Calculated properties

Crystal, Space group, Case, Theory, Remark, Result
Hg3AsClI2, "Pm, #6", -, PBEsol+SOC, doubtful: the gap is so narrow that the bands may be inverted, CBM effective mass 0.06 m_e
CdCo2O3, "P3m1, #156", -, AM05+U, not the ground state, magnetic moment per atom 1.00 Bohr magnetons per atom
Na2SnBr4, Cmmm, -, DFT-PBEsol, without LO-TO splitting, highest optical phonon frequency at Γ 181 1/cm
Ba3Br2Cl4, "Amm2, #38", -, optB88-vdW, -, calculated band gap 4.29 eV
MoPt2Au2, P-3m1, "+2% uniaxial strain along [1-100], other dimensions held", MACE-MPA-0 (machine-learned potential), without LO-TO splitting, highest optical phonon frequency at Γ 153 1/cm
KRb3Cl4F4, "Amm2, #38", -, DFT-HSE06, without LO-TO splitting, highest optical phonon frequency at Γ 484 1/cm
SrNiP, P-6m2, -, MACE-MPA-0 (machine-learned potential), -, volume 20.1 Å3/atom
cubic perovskite CsHgF3, -, -2.4% biaxial strain in the (111) plane, DFT-r2SCAN, doubtful, hole effective mass (harmonic mean over directions) 0.861 m_e
Rb2SrIn, P4/mmm, on the lattice of Ba2SrIn, DFT-r2SCAN, -, ħω_p (directional average) 3.353 eV; basal-plane Drude plasma energy ħω_p 3.741 eV; Drude plasma energy ħω_p along the c axis 2.396 eV; (ρλ)_avg over directions 17.91 10⁻¹⁶ Ω m²; product of resistivity and electron mean free path in the ab plane 15.05 10⁻¹⁶ Ω m²; ρλ product along [001] 28.88 10⁻¹⁶ Ω m²
hcp argon, "P6_3/mmc, #194", -, r2SCAN+D3(BJ), without LO-TO splitting, highest optical phonon frequency at Γ 69 1/cm
WNbMo3, "R3m, #160", -, DFT-PBEsol, -, volume 15.8 Å3/atom
Ag2CdSiS4, Pmn21, -, mTASK, -, hole effective mass (harmonic mean over directions) 1.008 m_e